DFT results

Crystal  Symmetry  Functional  Result
C10H12CdCl2CuN4O7  #2  r²SCAN+rVV10  valence-band separation Ev1 − Ev2 within the VBM spin channel 0.01 eV; energy distance to the opposite-spin VBM 0.17 eV
Ba3 Fe2 O9 Ti1  #186  r²SCAN+U  valence-band separation Ev1 − Ev2 within the VBM spin channel 0.05 eV
Cl6 Cu1 Li1 Rb2  #225  r²SCAN  valence-band separation Ev1 − Ev2 within the VBM spin channel 0.00 eV
C2 Mn1 O6 Rb1  #2  r²SCAN+U  valence-band separation Ev1 − Ev2 within the VBM spin channel 0.37 eV